DFT results

[HSE06+D3] C₈H₆Se₂ (P2₁/c): calculated energy band gap = 3.28 eV
[SCAN] A15 V3Pt (Pm-3n): near-Fermi-level density of states (DOS, window half-width ≈ 0.2 eV) = 1.288 states/eV per atom